| crystal | case | method | remark | thermochemical threshold energy at 0 K [eV] |
|---|---|---|---|---|
| gas-phase ion-pair formation e⁻ + WCl5(SMe2) → WCl4(SMe2)⁺ + Cl⁻ + e⁻ | - | r²SCAN-D4//ωB97X-D3(BJ) | not checked against measurements | 6.53 |
| gas-phase dissociative electron attachment e⁻ + VO(OMe)3 → V(OMe)3⁻ + O | - | PBE0-D3(BJ)//ωB97X-D3(BJ) | not checked against measurements | 5.14 |
| the gas-phase dissociative electron attachment e⁻ + EtCOMe → CH3CHC(O)CH3⁻ + H | parent molecule: 2-butanone | PBE0-D3(BJ)//ωB97X-D3(BJ) | not checked against measurements | 2.27 |
| gas-phase dissociative electron attachment e⁻ + n-Si4H10 → SiH3SiH2SiH2 + SiH3⁻ | parent molecule: tetrasilane | PBE0-D3(BJ)//ωB97X-D3(BJ) | not checked against measurements | 1.78 |
| the gas-phase dissociative ionization e⁻ + MoO2(OH)2 → MoO2(OH) + OH⁺ + 2 e⁻ | - | r²SCAN-D4//ωB97X-D3(BJ) | not checked against measurements | 17.68 |
| gas-phase ion-pair formation e⁻ + IMe → C4H5N2⁻ (SMILES C[N+]1=[C-][N]C=C1) + CH3⁺ + e⁻ | parent molecule: 1,3-dimethylimidazol-2-ylidene | CCSD(T)//ωB97X-D3(BJ) | not checked against measurements | 11.25 |
| process e⁻ + AlCl(NiPr2) → AlCl⁻ + NiPr2 (DEA, gas phase) | - | ωB97M-V//ωB97X-D3(BJ) | not checked against measurements | 1.63 |
| gas-phase EI fragmentation pathway AlH(NH2) + e⁻ → [AlH]⁺ + NH2 + 2e⁻ | - | PBE0-D3(BJ)//ωB97X-D3(BJ) | not checked against measurements | 11.25 |
| gas-phase dissociative electron attachment e⁻ + Sb(SiMe3) → Sb + SiMe3⁻ | - | ωB97M-V//ωB97X-D3(BJ) | not checked against measurements | 1.47 |
| reaction CF(g) + e⁻ → C⁺(g) + F⁻(g) + e⁻ | - | CCSD(T)//ωB97X-D3(BJ) | not checked against measurements | 13.46 |
| the gas-phase dissociative ionization e⁻ + CF3CHFCHF2 → CF3CHF + CHF2⁺ + 2 e⁻ | parent molecule: 1,1,1,2,3,3-hexafluoropropane | ωB97M-V//ωB97X-D3(BJ) | - | 12.51 |
| dissociative (e,2e) reaction of gas-phase RuS leading to S⁺ and atomic Ru | - | ωB97M-V//ωB97X-D3(BJ) | not checked against measurements; an atom's spin-orbit lowering may be too small | 14.31 |
| the gas-phase dissociative ionization e⁻ + Si(OH)3 → Si(OH)2 + OH⁺ + 2 e⁻ | - | r²SCAN-D4//ωB97X-D3(BJ) | not checked against measurements | 16.59 |
| the gas-phase dissociative electron attachment e⁻ + RuOF → RuO⁻ + F | - | B2GP-PLYP-D3(BJ)//ωB97X-D3(BJ) | not checked against measurements; a ground state's spin is unsure; spin-contaminated | 3.49 |
| electron-impact fragmentation of HfF2Cl2 gas into the cation HfF2Cl⁺ and the atomic anion Cl⁻ | - | r²SCAN-D4//ωB97X-D3(BJ) | not checked against measurements | 9.68 |
| dissociative electron ionisation of an isolated SiF2I molecule giving neutral SiFI, F⁺ and 2 outgoing electrons | - | CCSD(T)//ωB97X-D3(BJ) | not checked against measurements | 21.99 |
| gas-phase ion-pair formation e⁻ + SiMe3(iPr) → SiMe2(iPr)⁺ + CH3⁻ + e⁻ | - | B2GP-PLYP-D3(BJ)//ωB97X-D3(BJ) | not checked against measurements | 9.95 |
| OH⁻ formation from gaseous InF(OH)2 by electron-induced ion-pair dissociation, leaving InF(OH)⁺ | - | r²SCAN-D4//ωB97X-D3(BJ) | not checked against measurements | 10.11 |
| gas-phase negative ion formation via e⁻ + SnFI2 → SnI2⁻ + F | - | CCSD(T)//ωB97X-D3(BJ) | not checked against measurements | 1.25 |
| gas-phase dissociative ionization e⁻ + SnH(vinyl) → Sn(vinyl) + H⁺ + 2 e⁻ | - | CCSD(T)//ωB97X-D3(BJ) | not checked against measurements | 16.22 |
| the gas-phase dissociative electron attachment e⁻ + RhCp(CO)(NCMe) → RhCp(CO)⁻ + MeCN | NCMe: acetonitrile | PBE0-D3(BJ)//ωB97X-D3(BJ) | not checked against measurements | -0.10 |
| MnCl(CO)3⁻ formation from gaseous MnCl(CO)4 by electron-induced dipolar dissociation with loss of CO⁺ | - | B2GP-PLYP-D3(BJ)//ωB97X-D3(BJ) | not checked against measurements; the double hybrid and the other functionals disagree; spin-contaminated | 13.86 |
| the gas-phase ion-pair formation e⁻ + SiH3(OCH2CF3) → SiH2(OCH2CF3)⁺ (rearranged) + H⁻ + e⁻ | - | B2GP-PLYP-D3(BJ)//ωB97X-D3(BJ) | not checked against measurements | 9.77 |
| the gas-phase dissociative ionization e⁻ + C2F5 → CF3⁺ + CF2 + 2 e⁻ | parent molecule: pentafluoroethyl radical | r²SCAN-D4//ωB97X-D3(BJ) | not checked against measurements | 11.68 |